Calculated properties

Q: What does DFT (r2SCAN) give for ZnCa₃ON₂ in #123 (calculated at 600 K)?
A: The κL ∥ a (within one 100 nm grain) is 3.3 W/(m K), the single-grain lattice thermal conductivity κl (b axis, 100 nm grain) is 3.3 W/(m K) and the intragranular κ_lat along the c axis (grain size 100 nm) is 3.8 W/(m K).

Task: estimate the r2SCAN+rVV10 result for indium sulphide (In₂S₃) in #169 (calculated at 300 K).
Answer: κL ∥ a (within one 100 nm grain) 1.1 W/(m K), single-grain lattice thermal conductivity κl (b axis, 100 nm grain) 1.1 W/(m K) and intragranular κ_lat along the c axis (grain size 100 nm) 1.3 W/(m K)

Q: What does DFT (r2SCAN) give for GaDy₃O₆ in #36 (calculated at 300 K)?
A: The κL ∥ a (within one 100 nm grain) is 3.3 W/(m K), the single-grain lattice thermal conductivity κl (b axis, 100 nm grain) is 3.0 W/(m K) and the intragranular κ_lat along the c axis (grain size 100 nm) is 4.3 W/(m K).

Task: estimate the r2SCAN+rVV10 result for In₂ZnSeS₃ in #1 (calculated at 600 K).
Answer: κL ∥ a (within one 100 nm grain) 1.8 W/(m K), single-grain lattice thermal conductivity κl (b axis, 100 nm grain) 1.8 W/(m K) and intragranular κ_lat along the c axis (grain size 100 nm) 2.1 W/(m K)

Task: estimate the DFT (r2SCAN) result for MgGa2GeO6 in C2/c (at 300 K).
Answer: κL ∥ a (within one 100 nm grain) 2.9 W/(m K), single-grain lattice thermal conductivity κl (b axis, 100 nm grain) 2.0 W/(m K) and intragranular κ_lat along the c axis (grain size 100 nm) 2.5 W/(m K)

Q: What does DFT (r2SCAN) give for MgPdO3 in R3c (at 600 K)?
A: The κL ∥ a (within one 100 nm grain) is 9.4 W/(m K), the single-grain lattice thermal conductivity κl (b axis, 100 nm grain) is 9.4 W/(m K) and the intragranular κ_lat along the c axis (grain size 100 nm) is 11 W/(m K).

Q: What does DFT (r2SCAN) give for Sr2SnN2 in Cmce (at 600 K) (remark: metallic, and in good metals electrons carry most of the heat; the lattice part leaves out scattering by electrons, so may be too high)?
A: The κL ∥ a (within one 100 nm grain) is 1.7 W/(m K), the single-grain lattice thermal conductivity κl (b axis, 100 nm grain) is 1.4 W/(m K) and the intragranular κ_lat along the c axis (grain size 100 nm) is 1.3 W/(m K).

Task: estimate the r2SCAN+rVV10 result for ErSeI in #59 (calculated at 300 K).
Answer: κL ∥ a (within one 100 nm grain) 3.0 W/(m K), single-grain lattice thermal conductivity κl (b axis, 100 nm grain) 2.6 W/(m K) and intragranular κ_lat along the c axis (grain size 100 nm) 0.42 W/(m K)

Task: estimate the r2SCAN+rVV10 result for Ba5SrS6 in C2/m (at 300 K).
Answer: κL ∥ a (within one 100 nm grain) 2.6 W/(m K), single-grain lattice thermal conductivity κl (b axis, 100 nm grain) 2.4 W/(m K) and intragranular κ_lat along the c axis (grain size 100 nm) 2.6 W/(m K)

Q: What does DFT (r2SCAN) give for Cr₃Ag₂SbS₈ in #166 (calculated at 600 K)?
A: The κL ∥ a (within one 100 nm grain) is 1.7 W/(m K), the single-grain lattice thermal conductivity κl (b axis, 100 nm grain) is 1.7 W/(m K) and the intragranular κ_lat along the c axis (grain size 100 nm) is 1.4 W/(m K).

Task: estimate the r2SCAN+U result for FeLi₄SbO₆ in #5 (calculated at 300 K).
Answer: κL ∥ a (within one 100 nm grain) 2.5 W/(m K), single-grain lattice thermal conductivity κl (b axis, 100 nm grain) 2.2 W/(m K) and intragranular κ_lat along the c axis (grain size 100 nm) 1.9 W/(m K)

Q: What does r2SCAN+U give for SrMn₃P₃O₁₂ in #74 (calculated at 600 K)?
A: The κL ∥ a (within one 100 nm grain) is 1.9 W/(m K), the single-grain lattice thermal conductivity κl (b axis, 100 nm grain) is 1.4 W/(m K) and the intragranular κ_lat along the c axis (grain size 100 nm) is 2.0 W/(m K).

Q: What does DFT (r2SCAN) give for GdK₂F₅ in #62 (calculated at 300 K)?
A: The κL ∥ a (within one 100 nm grain) is 0.85 W/(m K), the single-grain lattice thermal conductivity κl (b axis, 100 nm grain) is 1.4 W/(m K) and the intragranular κ_lat along the c axis (grain size 100 nm) is 0.86 W/(m K).

Q: What does r2SCAN+U give for NbCrCa₂O₆ in #14 (calculated at 300 K)?
A: The κL ∥ a (within one 100 nm grain) is 4.9 W/(m K), the single-grain lattice thermal conductivity κl (b axis, 100 nm grain) is 4.6 W/(m K) and the intragranular κ_lat along the c axis (grain size 100 nm) is 5.0 W/(m K).

Q: What does r2SCAN+rVV10 give for TaCuRb₂S₄ in #70 (calculated at 300 K)?
A: The κL ∥ a (within one 100 nm grain) is 1.5 W/(m K), the single-grain lattice thermal conductivity κl (b axis, 100 nm grain) is 0.53 W/(m K) and the intragranular κ_lat along the c axis (grain size 100 nm) is 0.36 W/(m K).

Task: estimate the DFT (r2SCAN) result for SrMgGe2O6 in C2/c (at 300 K).
Answer: κL ∥ a (within one 100 nm grain) 3.5 W/(m K), single-grain lattice thermal conductivity κl (b axis, 100 nm grain) 3.1 W/(m K) and intragranular κ_lat along the c axis (grain size 100 nm) 4.0 W/(m K)

Task: estimate the DFT (r2SCAN) result for CuMnSnS4 in Imma (at 300 K) (remark: metallic, and in good metals electrons carry most of the heat; the lattice part leaves out scattering by electrons, so may be too high).
Answer: κL ∥ a (within one 100 nm grain) 2.6 W/(m K), single-grain lattice thermal conductivity κl (b axis, 100 nm grain) 3.2 W/(m K) and intragranular κ_lat along the c axis (grain size 100 nm) 2.6 W/(m K)

Q: What does r2SCAN+rVV10 give for USb₂O₆ in #12 (calculated at 300 K)?
A: The κL ∥ a (within one 100 nm grain) is 2.8 W/(m K), the single-grain lattice thermal conductivity κl (b axis, 100 nm grain) is 7.2 W/(m K) and the intragranular κ_lat along the c axis (grain size 100 nm) is 1.4 W/(m K).

Q: What does r2SCAN+rVV10 give for Ga₂MgTeSe₃ in #1 (calculated at 300 K)?
A: The κL ∥ a (within one 100 nm grain) is 2.8 W/(m K), the single-grain lattice thermal conductivity κl (b axis, 100 nm grain) is 2.9 W/(m K) and the intragranular κ_lat along the c axis (grain size 100 nm) is 3.9 W/(m K).

Task: estimate the DFT (r2SCAN) result for Ni₃Ta₂S₈ in #55 (calculated at 300 K).
Answer: κL ∥ a (within one 100 nm grain) 2.5 W/(m K), single-grain lattice thermal conductivity κl (b axis, 100 nm grain) 1.8 W/(m K) and intragranular κ_lat along the c axis (grain size 100 nm) 21 W/(m K)

Q: What does r2SCAN+U give for MoVGa₂O₆ in #15 (calculated at 300 K)?
A: The κL ∥ a (within one 100 nm grain) is 7.9 W/(m K), the single-grain lattice thermal conductivity κl (b axis, 100 nm grain) is 6.1 W/(m K) and the intragranular κ_lat along the c axis (grain size 100 nm) is 7.8 W/(m K).

Task: estimate the DFT (r2SCAN) result for SnZn₂S₄ in #121 (calculated at 600 K).
Answer: κL ∥ a (within one 100 nm grain) 2.2 W/(m K), single-grain lattice thermal conductivity κl (b axis, 100 nm grain) 2.2 W/(m K) and intragranular κ_lat along the c axis (grain size 100 nm) 3.4 W/(m K)

Task: estimate the r2SCAN+U result for Fe₃OF₅ in #12 (calculated at 600 K).
Answer: κL ∥ a (within one 100 nm grain) 3.1 W/(m K), single-grain lattice thermal conductivity κl (b axis, 100 nm grain) 2.7 W/(m K) and intragranular κ_lat along the c axis (grain size 100 nm) 3.0 W/(m K)

Task: estimate the DFT (r2SCAN) result for Mg2BN2Br in C2/c (at 600 K).
Answer: κL ∥ a (within one 100 nm grain) 2.3 W/(m K), single-grain lattice thermal conductivity κl (b axis, 100 nm grain) 2.0 W/(m K) and intragranular κ_lat along the c axis (grain size 100 nm) 1.8 W/(m K)